Computed values

Calculations on tetragonal NaInSi in P4/nmm, no. 129 with PBEsol yield a bulk modulus of 35 GPa.
With rVV10, we obtain for trigonal TiPt2S3Se3 in P3m1, no. 156 a lowest optical phonon at the zone centre (negative if imaginary) of 26.85 cm⁻¹.
With SevenNet-0 (machine-learned potential), we obtain for Ga2Al2P3Bi in P3m1 a formation energy of -0.4 eV/atom.
Calculations on hexagonal BaCaOS in P6_3mc, no. 186 with SevenNet-0 (machine-learned potential) yield a formation energy of -2.4 eV/atom.